[r2SCAN+rVV10] zinc blende Al0.67Sc0.33N with compensating vacancies on 4.17% of the cation sites and compensating vacancies on 4.17% of the N sites, stress-free, one quasi-random Al30Sc16N46 cell: mean qB(Sc) = 1.87 e, mean qB(Al) = 2.48 e, mean qB(N) = -2.26 e
[HSE06 ΔSCF on r2SCAN geometries] gallium arsenide (GaAs), interstitial ruthenium, charge +2, atom: Ga with 4 As at 2.40 to 2.50 Å and 1 Ru at 2.61 Å, 2.6 Å from the defect (remark: such values missed their lab check, which had only other elements; one k-point can split like atoms by about 0.3 eV): Ga 2p binding energy shift with respect to the pristine bulk = 0.69 eV
[r2SCAN+rVV10] NEt3 adsorbed on bare θ-TaN(0001), ending in Ta, coverage 1.12 per nm², intact (remark: this method missed its lab check; the surface is metastable, as it has a lower form): adsorption energy, negative when adsorption is favourable = -1.32 eV
[GGA-PBEsol] wurtzite GaN with Sc on 16.7% of the cation sites, (0001) film at +2% biaxial strain, one quasi-random Ga40Sc8N48 cell (remark: not checked against measurements): thickness-extensional coupling factor squared, k_t² = 8.3 %
[RPBE on r2SCAN+rVV10 geometries] one Sn atom on unsupported monolayer 1H-MoS2 with a 21.8° tilt boundary of pentagon-heptagon pairs, S-S bonded (remark: the same calculation in r2SCAN+rVV10 missed its lab check): E_bind at the most favourable binding site, free-atom reference, positive when bound = 1.74 eV, energy at the global minimum site vs. adatom on the pristine sheet = -1.11 eV
[PBE0-D3(BJ)/SMD//B3LYP-D4] Si-H oxidation of Si(OH)F2-H by HO2⁻(aq), 3 further explicit waters, etchant at 1 mol/L, multistep oxidation (remark: this method missed its lab check; the vibrations don't confirm a saddle): free energy of the Si–O bond-forming transition state TS1 relative to the isolated reactants at 25 °C = 21.6 kJ/mol
[r2SCAN+rVV10] parallel-stacked 4-layer WS2 with an AbA BcB AbA BcB sequence, sites lettered from the bottom, anions in capitals (remark: not checked against measurements): computed Eg = 1.31 eV
[r2SCAN+rVV10 on rescaled rev-vdW-DF2 geometries] Ru in place of one Si atom 0.5 Å below the Si-terminated tetragonal MoSi2(112) surface (remark: the same calculation in rev-vdW-DF2 missed its lab check on pure metals; metastable, as a structure with a displaced host atom lies lower): E_sub (Ru replacing Si, solid Ru and Si as references) = 1.00 eV, ΔE_seg (this site minus the equivalent site at 4.4 Å depth) = -1.72 eV
[r2SCAN ΔSCF] In-Ga-Zn oxide (amorphous, 2:1:3 metal atomic ratio), Ga atom (neighbours O at 1.89, 1.90, 2.02 and 2.02 Å; H at 1.68 Å; nearest metal Zn at 2.72 Å; 1.68 Å from the defect) at interstitial H (charge -1; as H on metal; nearest metals Ga at 1.7 Å, Zn at 2.0 Å, Zn at 2.4 Å, Zn at 2.8 Å and Zn at 3.2 Å) (remark: not checked against measurements; a learned potential made the glass; usually not the lowest form at this charge; without the cell's charged background, about 0.2 eV higher per unit of positive charge): Ga 2p core-level binding energy shift relative to the Ga average in the defect-free film = -0.42 eV
[r2SCAN+rVV10] hydroxylated monoclinic HfO2(-111), with 2.3 terminal OH and 2.3 bridging OH per nm², reaction O-H* + O-Hf(NEt2)3* → (O)2Hf(NEt2)2* + HNEt2 (later ligand exchange; following O-H* + Hf(NEt2)4 → O-Hf(NEt2)3* + HNEt2; the grafted Hf is bonded to two O of the surface), 1.31 nm² cell: ΔZPE‡ = -0.13 eV, ZPE correction to the reaction energy, with separated products as the final state = 0.02 eV
[transition-state theory on RPBE//r2SCAN+rVV10] otherwise uncovered silicon (001) surface with 2×1 periodicity, reaction H* + H* → H2(g) (recombinative desorption) at the two atoms of one dimer (Si-H and C-H), 2.36 nm² cell (remark: r2SCAN+rVV10 missed its lab check on barriers): log10(k/s⁻¹) at 400 °C = -5.6, log10(k/s⁻¹) at 600 °C = -1.2, log10(k/s⁻¹) at 800 °C = 1.6, log10(k/s⁻¹) at 1000 °C = 3.5
[DD-PBE0] Cl on O's site in amorphous In-Ga-Zn oxide (In:Ga:Zn = 3:1:1), Fermi level at the conduction band minimum, against ½Cl2 and ½O2 (remark: a learned potential made the glass; not checked against measurements; some sites trap no further electrons): standard deviation of the formation energy over sites, charge state +1 = 0.65 eV
[harmonic transition-state theory on RPBE//rev-vdW-DF2] the reaction cyclo[CH2CH2CH2CH2CH2]* → cyclo[CH2CH2CH2CH2CH]* + H* on Si-terminated Mo3Si(110) (remark: the barrier may be too low, as DFT didn't follow the whole path): log₁₀(k_−1/s⁻¹), reverse step, per site with θ = 1 for each reacting adsorbate, T = 300 °C = 6.3, log10 γ at 300 °C, γ = reaction probability per gas-surface collision = -17.4
[r2SCAN ΔSCF on HSE06 geometries] SiO2/GaN system (polar GaN orientations), Si atom (bonded to 4 O at 1.58 to 1.68 Å; 2.4 Å from the defect's centre; 2.4 Å into the amorphous SiO2 from the interface at the N face (000-1) of GaN) at interstitial H (charge +1; 3.6 Å into the amorphous SiO2 from the interface at the N face (000-1) of GaN) in a stack (remark: atoms' shifts narrowly missed their lab check; one small model of the interface; the frozen core made Si's shifts 12% too large in test molecules): Si 2p core-level shift with respect to the mean binding energy in the interior of a-SiO2 without the defect = 0.63 eV
[r²SCAN] intermetallic RhAl in Pm-3m, interstitial rhodium (remark: not checked against measurements): migration volume = 1.0 Å^3, effective attempt frequency ν* from the Vineyard formula = 0.95 THz, magnitude of the imaginary frequency at the saddle point = 2.0 THz
[ωB97M-V/C-PCM//B3LYP-D4] H3O⁺-mediated Si–O bond hydrolysis in Si(OSiH3)(OH)2–OSiH3 (SiO2 cluster model) in aqueous solution, 3 further explicit waters, etchant at 1 mol/L, associative path (remark: this method missed its lab check; probably too high, as the hydronium must stay beside the bond): Gibbs energy ΔG of the post-reactive complex relative to the reactants at infinite separation (25 °C) = 55.7 kJ/mol
[r2SCAN+rVV10] bare ruthenium(0001), inhibitor layer of butylphosphonic acid (bound by BuPO3H2 → PC4H10O3* + ½ H2), 1.57 nm² cell, 0.6 molecules per nm²: work function Φ = 4.34 eV
[CCSD(T)//PBE0-D3(BJ)] gas-phase reaction AlH2(vinyl) → AlH3 + C2H2 (remark: not checked against measurements): ΔH_298K for the reaction = 177.8 kJ/mol
[optB88-vdW//rev-vdW-DF2] CCC adsorbed on Si-terminated NbSi2(10-12) (remark: the same calculation in rev-vdW-DF2 missed its lab check; the surface itself rearranges): ΔEf [CH4(g)/H2(g) reference] = 4.13 eV
[RPBE//r2SCAN+rVV10] initially bare a-InGaZnO4 after replacement of 6.0 O/nm² with Br (2 Br per O replaced), removal of one surface atom as ZnBr2(g), 1.16 nm² cell (remark: not checked against measurements; a rebuilt layer, which a real surface needn't reach; an upper bound; one patch of a glass that a learned potential made): ΔE_rem (minimum over sites found, any ligands supplied by the surface) = 1.08 eV
[r²SCAN] α-Al2O3 in R-3c, iron-on-aluminum substitution, net spin 2 μB at charge +1 and 3 μB at charge 0, in a metastable form at charge 0 (remark: a lower electronic state was found; such values missed their lab check): 0 K emission peak width (FWHM) for capture of a CBM electron by the +1 charge state = 0.77 eV
[HSE06-D3(BJ)//r2SCAN+rVV10] methylated amorphous SiO2 with 2.8 Si-CH3/nm² and 1.4 OH/nm² (model of SiOCH), inhibitor layer of (3-aminopropyl)triethoxysilane (bound by APTES + H* → SiC7H18NO2* + C2H6O), 1.45 nm² cell (remark: r2SCAN+rVV10 missed its lab check on layers' densities and losses; another form might fill its gaps; one patch of a glass that a learned potential made; the slab may have a lower form; this layer may not form): maximum coverage before sites run out or added molecules gain over 0.6 eV less than the first = 0.7 molecules per nm²
[LAK on r2SCAN geometries] amorphous In-Ga-Zn oxide (In:Ga:Zn = 3:1:2), O atom (bonded to 1 In, 1 Ga and 1 Zn; 3.96 Å from the defect) at interstitial H (charge +1; as a hydroxyl; nearest metals Ga at 2.7 Å, In at 2.8 Å, In at 2.8 Å, In at 2.8 Å and Zn at 2.9 Å) (remark: such values missed their lab check; a learned potential made the glass; includes a lasting rearrangement of the glass): nuclear quadrupole coupling constant C_Q of ¹⁷O = 2.31 MHz
[r2SCAN+rVV10//rev-vdW-DF2] tantalum chloride (TaCl5) in C2/m (remark: not checked against measurements; has imaginary modes): formation energy = -1.65 eV atom⁻¹; vs expt.: formation enthalpy = -857 kJ/mol (298 K)